Computed values

## amorphous indium-zinc oxide (1:2 In:Zn), Zn atom (bonded to 4 O; 2.78 Å from the defect) at interstitial H (charge -1; as H on metal; nearest metals Zn at 1.8 Å, In at 2.0 Å, Zn at 2.8 Å, Zn at 3.0 Å and In at 3.0 Å)
LAK on r²SCAN geometries results
remark: such values missed their lab check; a learned potential made the glass; usually not the lowest form at this charge
electric quadrupole interaction constant C_Q(⁶⁷Zn): 15.9 MHz